Calculated properties

* Na4FeO2F3 (space group R-3m, rhombohedral): r²SCAN+U (remark: the magnetic order is undecided) highest magnetic moment on any atom 4.04 μ_B, μ_0M 0.51 T
* FeGaO2(OH)2 (space group Fdd2, orthorhombic): r²SCAN+U highest magnetic moment on any atom 3.95 μ_B, μ_0M 0.00 T, ferromagnetic stabilization energy relative to the lowest competing magnetic order -122 meV per magnetic atom
* NiTiF6 (space group P-31c, trigonal): r²SCAN+U highest magnetic moment on any atom 1.76 μ_B, μ_0M 0.00 T, ferromagnetic stabilization energy relative to the lowest competing magnetic order -1 meV per magnetic atom
* NiFeSiO4 (space group Imma, orthorhombic): r²SCAN+U (remark: the magnetic order is undecided) highest magnetic moment on any atom 3.48 μ_B, μ_0M 1.03 T, ferromagnetic stabilization energy relative to the lowest competing magnetic order 0.0 meV per magnetic atom